AlB3N2AsP (Cm) by r²SCAN (remark: doubtful: the cell and its end members may not have kept one structure) → energy of mixing from AlB3N2P2 and AlB3N2As2 in the Imm2 structure 4.383 meV/atom